Computed values

r²SCAN+U gives the barium nickel chromium oxide BaNiCr2O8 (R-3, #148) (T = 600 K) a κL along a in a single 100 nm grain of 1.5 W/m-K, a phonon thermal conductivity in the b direction inside one 100 nm grain of 1.5 W/m-K and a lattice thermal conductivity κL of an individual 100 nm crystallite along the c axis of 0.97 W/m-K. r²SCAN+rVV10 predicts that the cesium silver gold chloride Cs2AgAuCl6 (I4/mmm, #139) has a first-neighbor distance r(Au–Cl) of 2.34 angstrom, a first-neighbor distance r(Ag–Cl) of 2.40 angstrom and a first-neighbor distance r(Cs–Cl) of 3.62 angstrom. r2SCAN gives α-Ta5Si3 (I4/mcm, #140) an average linear coefficient of thermal expansion (CTE) at 100 K of 3.4 ×10⁻⁶ K⁻¹, an average linear coefficient of thermal expansion (CTE) at 200 K of 5.1 ×10⁻⁶ K⁻¹, an average linear coefficient of thermal expansion (CTE) at 300 K of 5.8 ×10⁻⁶ K⁻¹, an average linear coefficient of thermal expansion (CTE) at 400 K of 6.1 ×10⁻⁶ K⁻¹, an average linear coefficient of thermal expansion (CTE) at 500 K of 6.2 ×10⁻⁶ K⁻¹ and an average linear coefficient of thermal expansion (CTE) at 700 K of 6.4 ×10⁻⁶ K⁻¹. In experiments on it, the linear thermal expansion coefficient is 8 10⁻⁶/K (T2, along c, 293 to 1273 K). r2SCAN gives CdGaON (Pca2_1, #29) (T = 600 K) a phonon frequency below which 50% of the heat is carried for a grain size of 100 nm of 81 1/cm and a phonon frequency below which 90% of the heat is carried for a grain size of 100 nm of 208 1/cm.